Computed values

Crystal, Space group, Case, expt., Theory, Remark, Result
Zr2IrGa3, R-3m, -, -, DFT-HSE06, -, density of states within about 0.2 eV of the Fermi level 0.380 states/eV per atom
8H-SiC, P63mc, "-2.4% biaxial strain in the (11-20) plane, other dimensions held", "unstrained SiC (3C, F-43m): smallest direct gap 6.0 eV (298 K)", mBJ, -, calculated smallest direct gap 3.831 eV
Mg3YLu2Pd2Au, Amm2, -, -, DFT-PBEsol, -, formation energy -0.65 eV/atom
V6Ga2C, P4/mmm, -, -, DFT-PBEsol, -, calculated band gap 0.00 eV
Mn8Sn, I4/mmm, -, -, optB88-vdW, -, density of states within about 0.2 eV of the Fermi level 1.193 states/eV per atom
TiNb4N5, C2/m, -, -, rSCAN, -, density of states within about 0.2 eV of the Fermi level 0.416 states/eV per atom
CuIn4ScO8, F-43m, on the lattice of CuIn4AlO8, -, DFT-PBEsol, "doubtful: the average over energy may be far from the value at the Fermi level itself, and can even change the other way", density of states within about 0.4 eV of the Fermi level 0.467 states/eV per atom
MgCd2WN4, I-42m, -, -, PET-MAD-S 1.6 (machine-learned potential), -, formation energy -0.41 eV/atom
V6MoFe, P4/mmm, +2.4% biaxial strain in the (001) plane, -, WC, -, density of states within about 0.2 eV of the Fermi level 1.049 states/eV per atom
Ca3SnF2, Cmcm, at 1 GPa, -, DFT-r2SCAN, -, calculated smallest direct gap 1.308 eV
alpha-rhombohedral B, -, +1.6% biaxial strain in the (11-20) plane, "unstrained B (phase not stated): band gap 1.56 eV (indirect, extrapolated to 0 K, optical absorption)", optB88-vdW, -, calculated band gap 1.48 eV
Al5GaNP3As2, Pm, -, -, DFT (LDA), doubtful: the gap is so narrow that the bands may be crossed or inverted, calculated band gap 0.13 eV